First-principles data

rs-GaN with 25 cation% Mg and 25 cation% Zr, zero stress, one Ga24Mg12Zr12N48 special quasirandom structure (SQS); GGA-PBEsol (remark: the same calculation in HSE06 missed its lab check); calculated energy band gap (counting any defect levels): 1.63 eV
the reaction Rh(CH2CHCHCH2)(Cp)* → Rh(Cp)* + CH2CHCHCH2* on Rh(211); rev-vdW-DF2 (remark: this method missed its lab check; DFT didn't follow the whole path); activation barrier relative to the adsorbed reactant: 0.08 eV; transition-state energy relative to the gas-phase reactant: -3.77 eV
Ru(C6H6)(chd) adsorbed on Ru(10-15) precovered with 11.8 H per nm², 1.69 nm² cell, chd: 1,3-cyclohexadiene; RPBE//rev-vdW-DF2 (remark: the same calculation in rev-vdW-DF2 missed its lab check on clean surfaces; an adsorbed state may be short-lived); ΔE_ads relative to the clean surface (positive = weaker adsorption): 1.43 eV
Ir_Al at the asymmetric Σ75 (3 -4 0)/(2 -11 10) GB (θ = 52.2°) in CsCl-structured IrAl, 1.49 antisites per square nanometer, most stable of the structures examined; r2SCAN + Landauer transport (remark: this method missed its lab check on pure metals' clean boundaries; includes any change in the boundary's own structure; a lower structure may exist; may not be converged); additional specific resistance due to the solute: -0.83 fΩ m²
freestanding HfO2 membrane with (-111) faces and 6 cation layers, derived from the monoclinic P21/c polymorph, 1 substitutional Ba (surface-layer Hf site) and 1 V_O per 44 Å² supercell, clean slab; r2SCAN+rVV10 (remark: not checked against measurements); solution energy (taking up rock-salt BaO and giving off monoclinic HfO2): -1.147 eV per Ba; E_vac offset change vs. undoped film (dopant-side face − far face): -1.91 eV
pristine monoclinic HfO2(-111), N atom (bonded to 2 C and Hf) of intact adsorbed HfCp(NMe2)3, θ = 0.76 nm⁻²; HSE06 ΔSCF on r2SCAN+rVV10 geometries (remark: not checked against measurements); N 1s core-level shift relative to N bonded to 2 C and one Hf in gas-phase CpHf(NMe2)3: -0.53 eV
V_O near the a-HfO2/1L-WS2 interface, molecular O2 reference state, Fermi level at E_v of the WS2 monolayer, site bonded to 2 Hf lying 1.1 Å into amorphous HfO2 from interface 1; HISS (remark: one site in one model; the defect moves or rebonds away from this site; a lower structure may be missing; not checked against measurements); ΔE_f, charge state +2: -0.25 eV
the gas-phase dissociative electron attachment e⁻ + SO2Cl → SO2 + Cl⁻; ωB97M-V//ωB97X-D3(BJ) (remark: not checked against measurements); thermochemical threshold at 0 K: -3.16 eV
rutile SnO2 (P42/mnm), Nb on Sn's site, charge +1, no free-carrier scattering, 1e20 defects/cm³, averaged over directions; PBEsol (partly with r2SCAN force constants) + T-matrix and Boltzmann transport (remark: the same calculation in r2SCAN missed its lab check on dopants that give free carriers; the change in the bonds probably reaches beyond the atoms calculated); phonon thermal conductivity at room temperature with the defect's mass mismatch but unchanged force constants: 37.6 W m-1 K-1
aqueous reaction HF + H4O6Si4 (SMILES O1[SiH]2O[SiH]3O[SiH]1O[SiH](O2)O3) → H5FO6Si4 (SMILES O[SiH]1O[SiH]2O[SiH](F)O[SiH](O1)O2), non-ionized species at 1 mol·L⁻¹ in pure water, solvent not modeled explicitly; LC-ωPBE-D3(BJ)/SMD//B3LYP-D4 (remark: checked against only a few measurements; the continuum hydrates HF too weakly); free-energy change ΔG from reactants to products at 25 °C: -77.7 kJ/mol
an extra Li atom in amorphous TiO2, charge +1, Fermi level at mid-gap, mean over cells' lowest sites; r2SCAN+rVV10 on r2SCAN geometries (remark: not checked against measurements; a learned potential made the glass); solution energy relative to bulk Li: -3.86 eV; solution energy with a gas-phase Li atom as reference: -5.48 eV
second transition state in the aqueous cleavage of the Si-H bond of Si(GeH3)(OH)2-H (a cluster model of SiGe) by OH⁻, 3 further explicit waters, etchant at 1 mol/L, associative path; at this point: Si-H breaks and H transfer; B3LYP-D4/C-PCM; length of the Si–H bond to the leaving group: 2.273 Å; absolute value of the imaginary frequency: 338 1/cm
Si(100)-(2×1):F with one F on each dimer atom, etch step F2(g) → F (on a further Si) + F (on its neighbour Ge and a further Si), with the surface's Ge-Si parted (the first reaction of F2 near the Si-Ge back bond of (*Ge)(*Si)SiF2; once the site has reacted with 1 F2; Ge in place of one of the site's Si neighbours), lateral cell area of 1.18 nm²; transition-state theory on r2SCAN+rVV10 (remark: this method missed its lab check on barriers; another bond may react more easily; the saddle may be that of another motion); log10 of the rate of passing over the activation barrier in s⁻¹ per available site, gas reactant at 1 Torr, 250 °C: 4.6; log10 of the rate of passing over the activation barrier in s⁻¹ per available site, gas reactant at 1 Torr, 600 °C: 4.4
zb-ZnO:Cd with Cd on 8.33% of cation sites, zero stress, one Zn44Cd4O48 special quasirandom structure (SQS); r2SCAN+rVV10 (remark: not checked against measurements); energy relative to the wurtzite-type (B4) structure: 17.5 meV per formula unit
bixbyite In2O3, point defect Si_In, S6-symmetric defect with net charge +1; r²SCAN (remark: further local modes may be missing); average distance between the defect Si atom and 6 neighboring O atoms: 1.862 Å; net spin magnetic moment: 0 Bohr magnetons
single Cd adatom on suspended graphene containing a H-passivated divacancy, one H on each of its 4 edge atoms; rev-vdW-DF2 on r2SCAN+rVV10 geometries (remark: the same calculation in r2SCAN+rVV10 missed its lab check); binding energy at the global-minimum site with respect to the free atom, positive if bound: 0.17 eV; saddle-point energy for permeation relative to the free atom: 3.93 eV; energy of the lowest-energy site referenced to the adatom on the pristine sheet: -0.03 eV; energy relative to an adatom on the pristine sheet at the transition state for passing through: 4.07 eV